hexagonal niobium disilicide [P6222, #180], silicon-site potassium by RPBE on r2SCAN geometries (remark: not checked against measurements) => heat of solution of potassium (references: bulk K and bulk Si) 6.46 eV